Computed values

With LDA, we obtain for a slab cut parallel to the (10-10) plane of CN2Nb6 (slab thickness of about 9 Å, indexed in the ordered cell, Nb atoms nearest the surface replaced with Ti) a calculated bandgap energy of 0.0 eV.